Within optB88-vdW, Al12 Nb1 Ti1 W2 (Pmmm) is found to have a near-Fermi-level density of states (DOS, window half-width ≈ 0.4 eV) of 0.353 states/eV per atom.
inverse perovskite Yb3PbO was studied in OFR2, where its near-Fermi-level density of states (DOS, window half-width ≈ 0.4 eV) equals 0.042 states/eV per atom.
Within r2SCAN, the (110) surface of Sr2MgSn (Fm-3m) (8.5 Å film) is found to have an average nearest-neighbor distance ⟨d_NN⟩ of 3.483 Å, a film thickness (nucleus to nucleus) of 5.989 Å and a shortest interatomic distance of 3.438 Å.
Within PBEsol, a Cu dopant on a Ca site in Br3 Ca3 P1 (Pm-3m) (dopant: Cu, 16.7%) (remark: doubtful: the moment doesn't fit the electron count, so bands are partly filled on this k-mesh) is found to have a total spin moment m_s of the cell of 0.870 μB and a maximum site-projected spin moment of 0.204 μB.